## Bi2Mg2Na (space group No. 12)
r2SCAN+rVV10 results
transport spin polarisation Pt (negative for minority spin): 0.00 %
rms Fermi velocity: 12.18 10⁵ m/s
ωp,min over all directions: 0.49 eV
ρλ figure of merit: 35.7 10⁻¹⁶ Ω m²
minimum ρλ over the transport axes: 12.2 10⁻¹⁶ Ω m²
a-axis plasma frequency: 0.86 eV

## Ta4GeSi7 (space group P3212)
r2SCAN results
transport spin polarisation Pt (negative for minority spin): 0.00 %
ωp,min over all directions: 2.84 eV
maximum plasma frequency over all directions: 3.62 eV
ρλ figure of merit: 23.3 10⁻¹⁶ Ω m²
minimum ρλ over the transport axes: 23.3 10⁻¹⁶ Ω m²
ρ × λ (worst-case axis): 23.4 10⁻¹⁶ Ω m²

## LiCuSi (space group P63/mmc)
r2SCAN results
transport spin polarisation Pt (negative for minority spin): 0.00 %
ωp,min over all directions: 6.15 eV
maximum plasma frequency over all directions: 7.80 eV
ρλ figure of merit: 10.9 10⁻¹⁶ Ω m²
minimum ρλ over the transport axes: 8.8 10⁻¹⁶ Ω m²
ρ × λ (worst-case axis): 12.3 10⁻¹⁶ Ω m²

## Al4AuSr (space group No. 63)
r2SCAN results
transport spin polarisation Pt (negative for minority spin): 0.00 %
ωp,min over all directions: 3.43 eV
maximum plasma frequency over all directions: 5.55 eV
ρλ figure of merit: 18.5 10⁻¹⁶ Ω m²
minimum ρλ over the transport axes: 14.4 10⁻¹⁶ Ω m²
ρ × λ (worst-case axis): 32.6 10⁻¹⁶ Ω m²